{"formula": "Cd₈Zn₄Se₅S₃Te₄", "sg": "P1, no. 1", "xc": "PBE+D3", "remark": "doubtful: it includes the strain energy of another functional's geometry", "mixing enthalpy with respect to Cm Cd₂ZnSe₂Te and Cm Cd₂ZnS₂Te [meV/atom]": -2.488}